DFT results

- ordered Cd0.5Zn0.5S in R3m: PET-MAD-S 1.6 (machine-learned potential) c44 18.67 GPa, polycrystalline Poisson's ratio ν (Hill average) 0.349, polycrystalline P-wave velocity 4.571 km s⁻¹, transverse elastic wave velocity in the polycrystal 2.201 km s⁻¹, ΘD (elastic) 261.5 K
- ordered Hg0.25Cd0.75S0.5Se0.5 in P3m1: Stillinger-Weber (force field) (remark: without LO-TO splitting) highest-frequency Γ mode without LO–TO splitting 357 cm^-1
- ordered Hf0.25Zr0.5Ti0.25O2 in P-42m, at 2.5 GPa: r²SCAN0 computed band-gap energy 6.19 eV
- Pb2InNbO6 in P4/mmm: DFT (PBE) atomic volume 14.2 Å3/atom